Computed values

Crystal, Symmetry, System, Functional, Remark, Result
SrPd2In, P6_3/mmc, -, MS1, -, electronic density of states near the Fermi level (within about 0.2 eV) 0.472 states/eV per atom
La2SeSTe4, Amm2, "sheet, 1 layer", rVV10, -, electronic density of states near the Fermi level (within about 0.2 eV) 0.189 states/eV per atom
SrMgAg2Zn2, P-3m1, "(11-20) surface plane, 9.0 Å film", GGA-PBEsol, doubtful, electronic density of states near the Fermi level (within about 0.2 eV) 0.511 states/eV per atom
Pd2In, C2/m, "(110) surface plane, 3.7 Å film", GGA-PBEsol, doubtful, electronic density of states near the Fermi level (within about 0.2 eV) 0.450 states/eV per atom
Nb2Ni7, C2/m, "(001) surface plane, 5.9 Å film", GGA-PBEsol, doubtful, electronic density of states near the Fermi level (within about 0.2 eV) 1.187 states/eV per atom
MgNi5, Cmmm, "(100) surface plane, 10.7 Å film", GGA-PBEsol, -, electronic density of states near the Fermi level (within about 0.2 eV) 1.437 states/eV per atom; spin polarisation near the Fermi level -66.16 %; maximum local spin moment 0.640 Bohr magnetons
NpSe3, P2_1/m, "sheet, 2 layers", PBEsol+D4, -, electronic density of states near the Fermi level (within about 0.2 eV) 1.615 states/eV per atom; spin polarisation near the Fermi level 100 %; maximum local spin moment 3.184 Bohr magnetons
BaMgIn3, -, "(100) film, about 7 Å thick, with Al for the outermost In", optPBE-vdW, -, electronic density of states near the Fermi level (within about 0.2 eV) 0.733 states/eV per atom
NiFe, -, "(110) film, about 9 Å thick ({100} on the underlying cubic axes)", WC, -, electronic density of states near the Fermi level (within about 0.2 eV) 0.859 states/eV per atom; spin polarisation near the Fermi level -56.58 %; maximum local spin moment 2.860 Bohr magnetons
MgSc5Pt4, P4/mmm, "(110) surface plane, 9.4 Å film", mBEEF, doubtful, electronic density of states near the Fermi level (within about 0.2 eV) 0.646 states/eV per atom
Ti2WRh, -, "(110) film, about 9 Å thick, with Zr for the outermost Ti", HSE06 hybrid DFT, -, electronic density of states near the Fermi level (within about 0.2 eV) 0.720 states/eV per atom
PdSn, P6_3/mmc, "(10-10) surface plane, 3.5 Å film", HISS, -, electronic density of states near the Fermi level (within about 0.2 eV) 0.499 states/eV per atom